tetragonal RhPtNiAl$_3$(110) (P4mm), 4.1 Å thick; DFT (r2SCAN); calculated electronic band gap 0.00 eV
YRu4As12 (Im-3); TPSS; density of electronic states g(E) within roughly 0.4 eV on either side of the Fermi level 0.371 states/eV per atom
orthorhombic CaW$_2$B$_6$ (Immm), $\mathrm{Al_{B}}$ center (8-fold site), site fraction 1/18; DFT (r2SCAN); length of lattice vector a 3.127 Å; unit-cell parameter b 7.175 Å; c lattice constant 8.635 Å; average distance from the dopant site to its 2 nearest neighbors 2.039 Å; ΔV/V (per-atom volumes) 3.584 %
Ba6PdAu2Ag (R3); vdW-DF-cx; density of electronic states g(E) within roughly 0.4 eV on either side of the Fermi level 0.585 states/eV per atom
pyrite LiO$_2$(001), 12.0 Å thick; r2SCAN-L (remark: doubtful: it includes the strain energy of another functional's geometry); specific surface energy -0.19 J/m²
cubic HfFe$_5$ (F$\bar{4}$3m); PET-OMat-S (machine-learned potential); VRH shear modulus G 69.04 GPa; Young's modulus E in the Hill approximation 181.0 GPa; C$_{11}$ 240.2 GPa; C$_{12}$ 119.3 GPa; C$_{44}$ 75.48 GPa; ν$_{VRH}$ 0.311
Sc2Zn3O6 (R3m), neutral Zn vacancy (site 2 of 3), 44-atom cell; r2SCAN-L; total spin moment m$_s$ of the cell 1.999 Bohr magnetons; largest atomic spin magnetic moment 0.444 Bohr magnetons
Sr2Pd3 (Cmce); hybrid DFT (HSE06) (remark: doubtful: it includes the strain energy of another functional's geometry); E$_f$ -0.74 eV per atom